Simulation summary

orthorhombic Hf-Zr-Ga compound HfZrGa (No. 69) was studied in r2SCAN meta-GGA, where its real permittivity ε′ at 633 nm equals 1.0 and its ε$_2$ at 633 nm equals 15.